First-principles data

Formula, Symmetry, System, Method, Remark, Result
Hf4MoSi3, I4/mcm, "biaxially strained by +1.6% in the (110) plane, cell otherwise fixed", SevenNet-0 (machine-learned potential), -, "energy relative to the unstrained cell 9.052 meV/atom; mean in-plane stress, positive in tension 5.125 GPa"
CaAg2GeS4, I-42m, -1% uniaxial strain parallel to [001], PET-MAD-S 1.6 (machine-learned potential), -, "energy relative to the unstrained cell 0.383 meV/atom; uniaxial stress, positive in tension -0.575 GPa"
CsCl-type CoSi, -, +0.5% uniaxial strain parallel to [111], PET-OMat-S (machine-learned potential), -, "energy relative to the unstrained cell 0.156 meV/atom; uniaxial stress, positive in tension 0.965 GPa"
Mg6GeO8, Fm-3m, +1.6% biaxial strain in the (001) plane, r2SCAN, -, "energy relative to the unstrained cell 4.260 meV/atom; mean in-plane stress, positive in tension 4.536 GPa"
CrNi6Sn, P4/mmm, -1% uniaxial strain parallel to [001], PBEsol, -, "energy relative to the unstrained cell 0.633 meV/atom; uniaxial stress, positive in tension -1.600 GPa"
FeRh4AuGa2, P4/mmm, +1.5% biaxial strain in the (001) plane, PBEsol, -, "energy relative to the unstrained cell 0.621 meV/atom; mean in-plane stress, positive in tension 0.113 GPa"
HfZr2Pt4Bi4, I-42m, sheared by +1.12% between the [100] and [001] axes, r2SCAN, -, energy relative to the unstrained cell 0.449 meV/atom; shear stress 0.522 GPa
CSi5, R32, (0001) in-plane biaxial strain of -1%, r2SCAN, -, "energy relative to the unstrained cell 3.294 meV/atom; mean in-plane stress, positive in tension -3.240 GPa"
elpasolite Cs2KGaF6, -, +1% uniaxial strain parallel to [001], r2SCAN, -, "energy relative to the unstrained cell 0.005 meV/atom; uniaxial stress, positive in tension 0.631 GPa"
CuCN, P6mm, "+2.4% biaxial strain in the (11-20) plane, other dimensions held", r2SCAN, doubtful, energy relative to the unstrained cell 16.56 meV/atom
Be2Zn5S7, R3m, +1% biaxial strain in the (0001) plane, PET-MAD-S 1.6 (machine-learned potential), -, "energy relative to the unstrained cell 1.849 meV/atom; mean in-plane stress, positive in tension 1.611 GPa"
Y2Mo2O7 pyrochlore, -, "biaxially strained by +2% in the (001) plane, cell otherwise fixed", MACE-MPA-0 (machine-learned potential), -, "energy relative to the unstrained cell 11.69 meV/atom; mean in-plane stress, positive in tension 6.962 GPa"
In3AlN3As, Pm, (100) in-plane biaxial strain of +2.4%, r2SCAN, -, "energy relative to the unstrained cell 13.19 meV/atom; mean in-plane stress, positive in tension 5.135 GPa"
Sr4Te3S, Pm-3m, -1% uniaxial strain along [001], r2SCAN, -, "energy relative to the unstrained cell 1.014 meV/atom; uniaxial stress, positive in tension -0.908 GPa"
Pd2AuAgSn4, P-3m1, +1.5% uniaxial strain parallel to [0001], PET-OMat-S (machine-learned potential), -, "energy relative to the unstrained cell 0.714 meV/atom; uniaxial stress, positive in tension 0.588 GPa"
Ta2Ru5Co, P4/mmm, (100) in-plane biaxial strain of -3%, PET-OMat-S (machine-learned potential), -, "energy relative to the unstrained cell 27.44 meV/atom; mean in-plane stress, positive in tension -11.08 GPa"